Computed values

With PBEsol+D3(BJ), we obtain for Sb_{Se}^× (next to 3 Sb) in BiSb3Se3Te3 (No. 8) (30-atom host supercell, chemical potentials taken from the elemental phases) (remark: doubtful: it includes the strain energy of another functional's geometry) an E_form of 0.88 eV.
Calculations on a neutral Sn interstitial in SnSi4C5 (I-4m2) (50-atom cell, from the pure elements) with PBE+D3(BJ) (remark: doubtful: it includes the strain energy of another functional's geometry) yield an E_form of 9.71 eV.
With DFT (r2SCAN), we obtain for C_{i}^× in TaW3Si8 (No. 123) (24-atom host supercell, chemical potentials taken from the elemental phases) an E_form of 4.00 eV.
With DFT (r2SCAN), we obtain for H_{i}^× in Ga3AlGeO8 (No. 8) (26-atom host supercell, chemical potentials taken from the elemental phases) (remark: doubtful: it includes the strain energy of another functional's geometry) an E_form of 2.01 eV.